Computed values

| crystal | space group | functional | electronic density of states near the Fermi level (within about 0.2 eV) [states/eV per atom] |
|---|---|---|---|
| In3HfZr2 | P4/mmm | DFT (LDA) | 0.627 |